DFT results

Q: What does RPBE//r²SCAN+rVV10 give for the etch step (*Ge)(*Si)(*SiF)SiF + HF(g) → (*Ge)(*SiF)SiF2 + *SiH (HF breaking the Si-Si back bond; Ge in place of one of the site's Si neighbours) on F-terminated Si(100)-(2×1) (one F per dimer atom) (supercell cross-section 1.18 nm²) (remark: r2SCAN+rVV10 missed its lab check on barriers)?
A: The barrier height ΔE‡ above the adsorbed pre-reaction complex is 1.53 eV, the ΔETS vs. isolated reactants is 1.53 eV and the Ea (reverse) is 1.84 eV.

Q: What does LAK on r²SCAN geometries give for an O atom (bonded to 1 In and 2 Zn at 1.86 to 2.03 Å) in reduced-density amorphous InGaZnO4 (ρ = 4.75 g cm⁻³) (pristine, quenched model 4) (remark: such values missed their lab check; a learned potential made the glass)?
A: The NQCC C_Q for ¹⁷O is 4.85 MHz.

Q: What does transition-state theory on ωB97M-V//r²SCAN+rVV10 give for the reaction O-H* + Mo(C6H6)2 → O-Mo(C6H6)(C6H6·H)* on a-SiO2 slab with 4.1 surface OH per nm² (surface cell area 1.45 nm², p = 10 Pa) (remark: r2SCAN+rVV10 missed its lab check on sticking probabilities; a lower path may exist; a structure isn't fully relaxed; one patch of a glass that a learned potential made; the product can fall back, so it assumes a further step that takes 1 s; the slab has a lower form)?
A: The log10 of the site-normalized net reaction rate in s⁻¹ at 150 °C, with competing channels neglected is -4.0, the log10 of the site-normalized net reaction rate in s⁻¹ at 250 °C, with competing channels neglected is -5.9, the log10 of the site-normalized net reaction rate in s⁻¹ at 350 °C, with competing channels neglected is -7.2 and the log10 of the site-normalized net reaction rate in s⁻¹ at 450 °C, with competing channels neglected is -8.1.

Task: estimate the DFT-PBEsol result for wurtzite AlN with Si on 12.5% of the cation sites and compensating vacancies on 4.17% of the cation sites (stress-free, one quasi-random Al40Si6N48 cell, lowest unconstrained path found for polarization reversal in 48 formula units) (remark: not checked against measurements).
Answer: ΔEsw (switching barrier) 80.0 meV per formula unit

Task: estimate the RPBE result for a single Rh adatom at a close-packed step of W(110) (remark: the same calculation in r2SCAN+rVV10 missed its lab check on metal adatoms).
Answer: adatom adsorption energy at the lower step edge, referenced to the isolated atom (negative if bound) -5.828 eV

Task: estimate the DFT-r2SCAN result for gadolinium-doped ZrO2 in the polar Pca2_1 phase, Gd on 6.25% of cation sites with compensating V_O on 1.56% of O sites (coherent with the (001) plane of the polar phase at +2% biaxial strain, in its own most stable orientation, one SQS supercell (Zr30Gd2O63)) (remark: not checked against measurements).
Answer: pseudocubic short-axis length 5.042 Å, median of the three pseudocubic lattice parameters 5.201 Å and longest pseudocubic lattice parameter 5.398 Å

Task: estimate the PBEsol on rescaled r²SCAN geometries result for an unsupported nanowire of diameter 0.43 nm with its axis along [100], made of nickel disilicide (space group Fm-3m, #225) (6 atoms/cell, cell formula Ni2Si4) (remark: this method missed its lab check on elements' work functions; partly reconstructed from the ideal cut; counted from a Fermi level inside its gap).
Answer: workfunction ϕ 4.34 eV

Task: estimate the DFT-r2SCAN result for an oxygen vacancy defect next to the hydrogen interstitial in rutile tin(IV) oxide (ground-state configuration in each charge state) (remark: the pair may not be bound; not checked against measurements).
Answer: defect relaxation volume in charge state +3 at EF = E_VBM 3.7 Å3, relaxation volume of the defect with charge +3, electron chemical potential at the CBM 29.4 Å3, dΔE_f/dε for (001) in-plane biaxial strain (positive in tension), q = +3, εF = 0 at the VBM 12 meV/%, dE_f/dε for uniaxial stress ∥ [100] (ε > 0 in tension, q = +3, EF = E_VBM, min. over orientations) -24 meV/% and max. dE_f/dε over orientations (uniaxial stress ∥ [100], tensile ε > 0, q = +3, EF = E_VBM) 29 meV/%

Task: estimate the r²SCAN + SOC result for θ-tantalum(III) nitride (remark: not checked against measurements).
Answer: square of the intraband plasma energy along the a axis 0.209 eV² and (ħω_p,c)² 0.197 eV²

Q: What does HSE06 on r²SCAN geometries give for InAs (F-43m) at a substitutional Si doping level of 5.6×10²⁰ cm⁻³ (As-site dopant fraction x = 3.12%) (periodically arranged neutral impurities, cell dimensions from r2SCAN+rVV10 for the undoped crystal, no spin-orbit interaction) (remark: not checked against measurements)?
A: The Fermi energy below the valence band edge for jellium doping of the pure host to the same hole density is 0.193 eV.

Q: What does r²SCAN+rVV10//rev-vdW-DF2 give for splitting of chemisorbed SiIN(CH3)2 into adsorbed SiN(CH3)2 and an iodine adatom on Si-terminated MoSi2(112) with the tetragonal structure (remark: the same calculation in rev-vdW-DF2 missed its lab check)?
A: The activation energy from the adsorbed reactant is 0.19 eV.

Q: What does HSE06-D3(BJ)//r²SCAN+rVV10 give for the reaction H2S(g) → SH* + H* (dissociative adsorption) at the two atoms of one dimer (bare As and bare As) on clean GaAs(001) β2(2×4) (top-layer dimer, 2.55 nm² cell) (remark: not checked against measurements; the adsorbed state is at another site)?
A: The energy of adsorption before reaction, with negative values for bound states is -0.89 eV.